Calculated properties

BaCu₇Zn₅ [Imm2] / DFT (r2SCAN) / EFG tensor eigenvalue Vzz for Ba 7.93 ×10²¹ V/m² / Ba quadrupolar asymmetry parameter ηQ 0.18 / magnitude of CQ(Ba) 45.2 MHz / highest pure quadrupole resonance frequency of barium 22.7 MHz
Ba₆RhAg₂ [P2₁/c] / DFT (r2SCAN) / EFG tensor eigenvalue Vzz for Rh 0.95 ×10²¹ V/m² / Rh quadrupolar asymmetry parameter ηQ 0.62 / EFG tensor eigenvalue Vzz for Ag 3.54 ×10²¹ V/m² / Ag quadrupolar asymmetry parameter ηQ 0.79
NaLiSnO₃ [C2/m] / DFT (r2SCAN) / EFG tensor eigenvalue Vzz for Na 0.46 ×10²¹ V/m² / Na quadrupolar asymmetry parameter ηQ 0.92 / magnitude of CQ(Na) 1.17 MHz / highest pure quadrupole resonance frequency of sodium 0.661 MHz / EFG tensor eigenvalue Vzz for Sn 3.74 ×10²¹ V/m² / Sn quadrupolar asymmetry parameter ηQ 0.41
Ba2MnIr3O12 [R-3m] / DFT (r2SCAN) / EFG tensor eigenvalue Vzz for Ba -1.88 ×10²¹ V/m² / Ba quadrupolar asymmetry parameter ηQ 0.00 / magnitude of CQ(Ba) 10.7 MHz / highest pure quadrupole resonance frequency of barium 5.36 MHz / EFG tensor eigenvalue Vzz for Mn 0.70 ×10²¹ V/m² / Mn quadrupolar asymmetry parameter ηQ 0.00
Ca₃Zn [Pnma] / DFT (r2SCAN) / EFG tensor eigenvalue Vzz for Zn -2.65 ×10²¹ V/m² / Zn quadrupolar asymmetry parameter ηQ 0.55 / magnitude of CQ(Zn) 7.80 MHz / highest pure quadrupole resonance frequency of zinc 2.22 MHz
SrCoWO₆ [C2] / r²SCAN+U / EFG tensor eigenvalue Vzz for Sr -4.07 ×10²¹ V/m² / Sr quadrupolar asymmetry parameter ηQ 0.01 / magnitude of CQ(Sr) 30.0 MHz / highest pure quadrupole resonance frequency of strontium 5.01 MHz / EFG tensor eigenvalue Vzz for Co -15.2 ×10²¹ V/m² / Co quadrupolar asymmetry parameter ηQ 0.21
La₃Ga₂Al [P4/mmm] / DFT (r2SCAN) / EFG tensor eigenvalue Vzz for Ga 0.15 ×10²¹ V/m² / Ga quadrupolar asymmetry parameter ηQ 0.00 / magnitude of CQ(Ga) 0.610 MHz / highest pure quadrupole resonance frequency of gallium 0.305 MHz / EFG tensor eigenvalue Vzz for Al -0.07 ×10²¹ V/m² / Al quadrupolar asymmetry parameter ηQ 0.00
NiPt₂In₄ [R3̄m] / DFT (r2SCAN) / EFG tensor eigenvalue Vzz for Ni -5.08 ×10²¹ V/m² / Ni quadrupolar asymmetry parameter ηQ 0.00 / magnitude of CQ(Ni) 19.9 MHz / highest pure quadrupole resonance frequency of nickel 9.95 MHz
La₆CO₅ [C2/m] / DFT (r2SCAN) / EFG tensor eigenvalue Vzz for C -0.13 ×10²¹ V/m² / C quadrupolar asymmetry parameter ηQ 0.17
SrCuIn6 [P4/mmm] / DFT (r2SCAN) / EFG tensor eigenvalue Vzz for Sr 1.92 ×10²¹ V/m² / Sr quadrupolar asymmetry parameter ηQ 0.00 / magnitude of CQ(Sr) 14.1 MHz / highest pure quadrupole resonance frequency of strontium 2.36 MHz / EFG tensor eigenvalue Vzz for Cu 0.42 ×10²¹ V/m² / Cu quadrupolar asymmetry parameter ηQ 0.00
Cd₃O₂F₂ [P2₁/c] / DFT (r2SCAN) / EFG tensor eigenvalue Vzz for O -2.71 ×10²¹ V/m² / O quadrupolar asymmetry parameter ηQ 0.42 / magnitude of CQ(O) 1.68 MHz / highest pure quadrupole resonance frequency of oxygen 0.487 MHz / EFG tensor eigenvalue Vzz for F -2.93 ×10²¹ V/m² / F quadrupolar asymmetry parameter ηQ 0.90
Rb₃Ca₂BiO₆ [C2/m] / DFT (r2SCAN) / EFG tensor eigenvalue Vzz for Ca 3.52 ×10²¹ V/m² / Ca quadrupolar asymmetry parameter ηQ 0.07 / magnitude of CQ(Ca) 3.47 MHz / highest pure quadrupole resonance frequency of calcium 0.743 MHz / EFG tensor eigenvalue Vzz for Bi 7.17 ×10²¹ V/m² / Bi quadrupolar asymmetry parameter ηQ 0.15
La₃WO₆Cl₃ [P6₃/m] / DFT (r2SCAN) / EFG tensor eigenvalue Vzz for La -3.41 ×10²¹ V/m² / La quadrupolar asymmetry parameter ηQ 0.50 / magnitude of CQ(La) 17.0 MHz / highest pure quadrupole resonance frequency of lanthanum 3.55 MHz / EFG tensor eigenvalue Vzz for W -48.4 ×10²¹ V/m² / W quadrupolar asymmetry parameter ηQ 0.00
Pb(SCN)Cl [Pnma] / DFT (r2SCAN) / EFG tensor eigenvalue Vzz for Cl -3.61 ×10²¹ V/m² / Cl quadrupolar asymmetry parameter ηQ 0.20 / magnitude of CQ(Cl) 7.13 MHz / highest pure quadrupole resonance frequency of chlorine 3.59 MHz
IrPCl₂ [P3m1] / r²SCAN+rVV10 / EFG tensor eigenvalue Vzz for P 8.23 ×10²¹ V/m² / P quadrupolar asymmetry parameter ηQ 0.00
cotunnite-type EuCl₂ / r²SCAN+rVV10 / EFG tensor eigenvalue Vzz for Eu -6.96 ×10²¹ V/m² / Eu quadrupolar asymmetry parameter ηQ 0.74 / magnitude of CQ(Eu) 152 MHz / highest pure quadrupole resonance frequency of europium 42.0 MHz
ScTi3Ru4 [Pmmm] / DFT (r2SCAN) / EFG tensor eigenvalue Vzz for Sc -0.79 ×10²¹ V/m² / Sc quadrupolar asymmetry parameter ηQ 0.99 / magnitude of CQ(Sc) 4.22 MHz / highest pure quadrupole resonance frequency of scandium 0.809 MHz
Ca₄Zn₃Sn [R3̄m] / DFT (r2SCAN) / EFG tensor eigenvalue Vzz for Sn -0.03 ×10²¹ V/m²
Y₂MgSn₂ [P4/mbm] / DFT (r2SCAN) / EFG tensor eigenvalue Vzz for Sn 14.8 ×10²¹ V/m² / Sn quadrupolar asymmetry parameter ηQ 0.89
Cs₂LiScAs₂ [Ibam] / r²SCAN+rVV10 / EFG tensor eigenvalue Vzz for Cs -2.22 ×10²¹ V/m² / Cs quadrupolar asymmetry parameter ηQ 0.54 / magnitude of CQ(Cs) 0.184 MHz / highest pure quadrupole resonance frequency of cesium 0.038 MHz / EFG tensor eigenvalue Vzz for Li 0.11 ×10²¹ V/m² / Li quadrupolar asymmetry parameter ηQ 0.49
RbPbPO₄ [P2₁/m] / DFT (r2SCAN) / EFG tensor eigenvalue Vzz for Rb 2.18 ×10²¹ V/m² / Rb quadrupolar asymmetry parameter ηQ 0.71 / magnitude of CQ(Rb) 7.04 MHz / highest pure quadrupole resonance frequency of rubidium 3.81 MHz / EFG tensor eigenvalue Vzz for Pb -23.2 ×10²¹ V/m² / Pb quadrupolar asymmetry parameter ηQ 0.39
YZr₅Si₅O₂₀(PO₄) [C222] / DFT (r2SCAN) / EFG tensor eigenvalue Vzz for Y 6.02 ×10²¹ V/m² / Y quadrupolar asymmetry parameter ηQ 0.53 / EFG tensor eigenvalue Vzz for P -0.26 ×10²¹ V/m² / P quadrupolar asymmetry parameter ηQ 0.89
Y₃Ir₂PdAl₃ [P6̄2m] / DFT (r2SCAN) / EFG tensor eigenvalue Vzz for Y -5.32 ×10²¹ V/m² / Y quadrupolar asymmetry parameter ηQ 0.10
Hf₂SnB [P6₃/mmc] / DFT (r2SCAN) / EFG tensor eigenvalue Vzz for B 0.19 ×10²¹ V/m² / B quadrupolar asymmetry parameter ηQ 0.00 / magnitude of CQ(B) 0.182 MHz / highest pure quadrupole resonance frequency of boron 0.091 MHz
Y2Ni2Si2C [C2/m] / DFT (r2SCAN) / EFG tensor eigenvalue Vzz for Si 2.99 ×10²¹ V/m² / Si quadrupolar asymmetry parameter ηQ 0.46 / EFG tensor eigenvalue Vzz for C 2.25 ×10²¹ V/m² / C quadrupolar asymmetry parameter ηQ 0.25
In₄GaSn₅ [Cmmm] / DFT (r2SCAN) / EFG tensor eigenvalue Vzz for Ga -1.92 ×10²¹ V/m² / Ga quadrupolar asymmetry parameter ηQ 0.52 / magnitude of CQ(Ga) 7.92 MHz / highest pure quadrupole resonance frequency of gallium 4.13 MHz
Ca3Zn4Si4 [Immm] / DFT (r2SCAN) / EFG tensor eigenvalue Vzz for Zn -2.47 ×10²¹ V/m² / Zn quadrupolar asymmetry parameter ηQ 0.89 / magnitude of CQ(Zn) 7.29 MHz / highest pure quadrupole resonance frequency of zinc 1.96 MHz
Ag2Au5Ge2 [P-1] / DFT (r2SCAN) / EFG tensor eigenvalue Vzz for Ag -3.82 ×10²¹ V/m² / Ag quadrupolar asymmetry parameter ηQ 0.27 / EFG tensor eigenvalue Vzz for Ge -3.97 ×10²¹ V/m² / Ge quadrupolar asymmetry parameter ηQ 0.75 / magnitude of CQ(Ge) 18.8 MHz / highest pure quadrupole resonance frequency of germanium 2.99 MHz
RbAgCu₂Br₄ [I222] / r²SCAN+rVV10 / EFG tensor eigenvalue Vzz for Cu -7.03 ×10²¹ V/m² / Cu quadrupolar asymmetry parameter ηQ 0.17 / magnitude of CQ(Cu) 37.4 MHz / highest pure quadrupole resonance frequency of copper 18.8 MHz / EFG tensor eigenvalue Vzz for Br 16.4 ×10²¹ V/m² / Br quadrupolar asymmetry parameter ηQ 0.97
Ba3Sc2O5Se [P4/mmm] / DFT (r2SCAN) / EFG tensor eigenvalue Vzz for Sc 6.14 ×10²¹ V/m² / Sc quadrupolar asymmetry parameter ηQ 0.00 / magnitude of CQ(Sc) 32.7 MHz / highest pure quadrupole resonance frequency of scandium 7.00 MHz / EFG tensor eigenvalue Vzz for Se 9.02 ×10²¹ V/m² / Se quadrupolar asymmetry parameter ηQ 0.00
BaSrReN₃ [P6₃/mmc] / DFT (r2SCAN) / EFG tensor eigenvalue Vzz for N 6.93 ×10²¹ V/m² / N quadrupolar asymmetry parameter ηQ 0.49 / magnitude of CQ(N) 3.43 MHz / highest pure quadrupole resonance frequency of nitrogen 2.99 MHz
Hf₃Fe₈In [R3m] / DFT (r2SCAN) / EFG tensor eigenvalue Vzz for In 0.59 ×10²¹ V/m² / In quadrupolar asymmetry parameter ηQ 0.00 / magnitude of CQ(In) 10.9 MHz / highest pure quadrupole resonance frequency of indium 1.82 MHz